First-principles data

Formula	System	Functional	Remark	Result
the reaction Mo(N(CH3)2)4* → Mo(N(CH3)2)3* + N(CH3)2* on Si-terminated tetragonal MoSi2(112) precovered with 3.6 N(CH3)2 per nm²	1.65 nm² cell	harmonic transition-state theory on rev-vdW-DF2	this method missed its lab check on clean surfaces' barriers; may be too fast, as any rise to the separated fragments isn't counted	log10 of the forward rate constant in s⁻¹ at 200 °C -4.2; log10 of the forward rate constant in s⁻¹ at 300 °C -1.5; log10 of the forward rate constant in s⁻¹ at 400 °C 0.4; decadic logarithm of the reactive sticking coefficient at 300 °C in the absence of blocking by the layer -14.1
clean (111) surface of palladium	W atom (in F5W; bonded to 5 F, and to 3 Pd of the surface) of the adsorbed product of the step WF6 → WF5* + F*, adsorption density 0.95 nm⁻²	RPBE ΔSCF on r2SCAN+rVV10 geometries	not checked against measurements; the product may have lower forms; less sure for a transition metal in a compound	EB(W 4f7/2) + Φ(adsorbate-free surface) − EB(W 4f7/2 of W bonded to 6 F in gas-phase WF6) -5.98 eV
SiI2N(C(CH3)(NCH3))(CH3)* → SiIN(C(CH3)(NCH3))(CH3)* + I* on the Co/Si-terminated CoSi2(110) surface	-	harmonic transition-state theory on RPBE//rev-vdW-DF2	-	log10 of the forward rate constant in s⁻¹ at 200 °C 8.6; log10 of the forward rate constant in s⁻¹ at 300 °C 9.3; log10 of the forward rate constant in s⁻¹ at 400 °C 9.8; lg(k_rev/s⁻¹) at 300 °C, site-normalised, unit coverages 9.2
*HCHO → *HCO + *H on C2H5*-precovered Ru(0001), 5.9 C2H5* nm⁻²	slab cell with a surface area of 1.02 nm²	optB88-vdW//rev-vdW-DF2	the same calculation in rev-vdW-DF2 missed its lab check on clean surfaces' barriers; the layer rearranges into a higher form than its reference, and a lower one may exist; an adsorbed state may be short-lived	activation energy of the reverse reaction from the separately adsorbed products 0.47 eV